MgZnO2 (space group Pmn21) by HSE06 => calculated electronic band gap 3.47 eV; vs experimental value: Mg0.5Zn0.5O (alloy): band gap = 4.5 eV (film)
CdZnCl4 (space group I-4), (100) in-plane biaxial strain of -1.5% by HSE06@PBE => calculated electronic band gap 4.99 eV